Computed values

Crystal & Space group & Method & Result \\
\hline
KLaSiO$_{4}$ & Pnma & r2SCAN & ΔH$_{f}$ -3.19 eV atom⁻¹ \\
Hf2MnCo & P4/mmm & r2SCAN & shortest Hf–Co distance 2.72 Å; shortest Hf–Mn distance 2.72 Å \\